[Cu(C8H4O4)(H2O)2]⁻(aq), T-shaped, singlet, ligand bound by 1 carboxyl O; ligand, in any protonation state: phthalate by B3LYP-D4/C-PCM with no outer waters → bond length r(O-H) at the H bearing the most positive charge 0.971 angstrom, zero-point energy correction 406.3 kJ mol⁻¹, CN(Cu) 3
aqueous-phase [Ti(C3H5O3)(OH)(H2O)3]2+, distorted octahedral, singlet, ligand bound by 1 alcohol O and 1 carboxyl O, protonated at carboxyl O; ligand, in any protonation state: L-lactate by B3LYP-D4/C-PCM with no outer waters → bond length r(O-H) at the H bearing the most positive charge 0.973 angstrom, zero-point energy correction 452.6 kJ mol⁻¹, CN(Ti) 6
aqueous-phase [Ga(C6H12NO4)(H2O)2]2+, octahedral, singlet, ligand bound by 2 alcohol OH, 1 amine N and 1 carboxyl O, protonated at coordinated alcohol O ×2; ligand, in any protonation state: bicinate by B3LYP-D4/C-PCM with no outer waters → bond length r(O-H) at the H bearing the most positive charge 0.974 angstrom, zero-point energy correction 648.1 kJ mol⁻¹, CN(Ga) 6
[Ni(C10H12N2O8)(OH)]³⁻ anion in water, octahedral, triplet, ligand bound by 2 amine N and 3 carboxyl O; ligand, in any protonation state: ethylenediaminetetraacetate by B3LYP-D4/C-PCM with no outer waters → bond length r(O-H) at the H bearing the most positive charge 0.967 angstrom, zero-point energy correction 653.3 kJ mol⁻¹, CN(Ni) 6
aqueous [Co(C2O4)2(H2O)2]⁻, octahedral, singlet, ligand bound by 4 carboxyl O; ligand, in any protonation state: oxalate by B3LYP-D4/C-PCM with no outer waters → bond length r(O-H) at the H bearing the most positive charge 0.974 angstrom, zero-point energy correction 279.2 kJ mol⁻¹, CN(Co) 6
aqueous [WO3(C6H5O3)(OH)]²⁻ ion, distorted octahedral, singlet, ligand bound by 1 carbonyl O and 1 phenolic O; ligand, in any protonation state: maltolate by B3LYP-D4/C-PCM with no outer waters → bond length r(O-H) at the H bearing the most positive charge 0.967 angstrom, zero-point energy correction 323.3 kJ mol⁻¹, CN(W) 6